| Crystal | Symmetry | Method | Heat of formation [eV per atom] |
|---|---|---|---|
| orthorhombic CoNiPd4Si3 | Amm2, No. 38 | PBEsol | -0.6 |
| HfMnNiZn2Ge4 | Pmm2 | r2SCAN | -0.1 |